SevenNet-0 (machine-learned potential) run on hexagonal ZrTa₂AlC₂ in No. 194, neutral vacancy on the zirconium sublattice, 48-atom cell, from the pure elements finished: E_f = 5.0 eV
DFT (r2SCAN) run on orthorhombic Zr₃Ni₄Si₄ in No. 71 finished: crystal density = 6.620 g/cm3, average distance from each atom to its closest neighbor = 2.460 Å, a = 3.856 Å, b lattice parameter = 6.366 Å, c-axis lattice parameter = 12.69 Å, mean nearest-neighbour (NN) distance of zirconium for a coordination number of 6 = 2.772 Å
PBEsol+DMFT run on CoNi2Zn in R-3m finished: calculated energy band gap = 0.0 eV
hybrid DFT (HSE06) run on Cs2Tl3IBr4 in Cm finished: crystal density = 4.895 g/cm3, average distance from each atom to its closest neighbor = 3.386 Å, a = 17.80 Å, b lattice parameter = 4.918 Å, c-axis lattice parameter = 12.68 Å, lattice parameter β (conventional cell) = 125.9 °
DFT (r2SCAN) run on Hf2TiRh2NiAl3 in Amm2 finished: D(E) averaged from about 0.4 eV below to about 0.4 eV above E_F = 0.467 states/eV per atom
hybrid DFT (HSE06) run on FrMnF3 in Pm-3m, Fe substituting for Mn, 1 in 6 finished: a = 4.391 Å, mean distance between the dopant and its 6 nearest neighbours = 2.163 Å, relative change in volume per atom = -0.292 %
MACE-MPA-0 (machine-learned potential) run on TiNiGe in Pnma, (010) surface, 7.4 Å film finished: surface energy = 2.0 J/m2
PBEsol+DMFT run on hexagonal CrN₂ in No. 187, (11-20) surface plane, 9.4 Å film finished: maximum dynamically screened moment of a d shell in the paramagnetic state = 2.887 μB, maximum equal-time d-shell moment = 3.220 μB
DFT (r2SCAN) run on rhombohedral Ba₄O₃ in No. 166, strontium-on-barium substitution (3-fold site), 1 in 16 finished: D(E) averaged from about 0.4 eV below to about 0.4 eV above E_F = 0.376 states/eV per atom
vdW-DF3-opt2 run on trigonal ordered NbTe₀.₂₅S₁.₇₅ in No. 156 finished: D(E) averaged from about 0.4 eV below to about 0.4 eV above E_F = 0.549 states/eV per atom
CHGNet 0.3.0 (machine-learned potential) run on orthorhombic Ta₂Fe₇NiRh₂ in No. 35, close pair finished: pairwise interaction energy ΔE_int (positive = repulsive) = -0.012 eV
hybrid DFT (HSE06) run on hexagonal Zr₅Sb₃Se in No. 193, nitrogen-on-selenium substitution, 1 in 4 finished: ΔE_sub = -0.8 eV
DFT (r2SCAN) run on monoclinic Nb₃W₄Mo₄ in No. 12, (110) surface plane, 8.9 Å film finished: average distance from each atom to its closest neighbor = 2.642 Å, distance between the top and bottom atomic planes of the slab = 8.178 Å, minimum interatomic distance = 2.512 Å
DFT-PBEsol run on tetragonal Ti₄NiGe₃ in No. 140 finished: D(E) averaged from about 0.4 eV below to about 0.4 eV above E_F = 0.975 states/eV per atom, spin polarization near the Fermi level = -0.43 %, Hill shear modulus = 62.78 GPa, isotropic Young's modulus in the Voigt–Reuss–Hill (VRH) scheme = 165.6 GPa, elastic tensor component C11 = 279.6 GPa, elastic tensor component C12 = 112.8 GPa
DFT (r2SCAN) run on monoclinic Hg₂AsCl₂ in No. 12, neutral vacancy on the mercury sublattice (next to 1 As and 1 Cl), 40-atom cell finished: average nearest-neighbor outward relaxation at the defect site = 0.049 Å, maximum displacement of a host atom from its unrelaxed position = 0.693 Å
HISS run on trigonal HfZrTaS₆ in No. 149 finished: D(E) averaged from about 0.4 eV below to about 0.4 eV above E_F = 0.330 states/eV per atom